Computed values

We ran PBEsol on r²SCAN geometries on the mean line of the regular Si atoms 3 to 5.5 Å from the metal in the amorphous SiO2 in a stack of metal-insulator-metal structure with Pt(111) electrodes and an amorphous SiO2 dielectric (remark: one small model of the interface; the stack has a lower, rebuilt form; the frozen core made Si's shifts 12% too large in test molecules) and found that its SD of the initial-state Si 2p CLS over atomic sites is 0.22 eV.